Computed values

Calculations on RhCp(CO)2 adsorbed on Rh(111) precovered with 1.9 (Cp) per nm² (1.57 nm² cell) with rev-vdW-DF2 yield a net charge of the adsorbed species by Bader analysis of -0.35 e, a work-function difference between the surface with and without the adsorbate of 0.03 eV and a highest harmonic vibrational frequency of the adsorbate of 3159 cm⁻¹.
With rev-vdW-DF2, we obtain for CH₃CHC(O)CHCCHC on Ru(0001) a net charge of the adsorbed species by Bader analysis of -1.36 e, a work function shift on adsorption at 1 adsorbate per 1.02 nm² of -0.58 eV and a highest harmonic vibrational frequency of the adsorbate of 3050 cm⁻¹.